When CsPtF6 (space group R-3m) is calculated with r2SCAN, the mass density is 4.96 g/cc, the formation energy with respect to competing phases is -58 meV/atom and the cohesive energy is 3.40 eV per atom.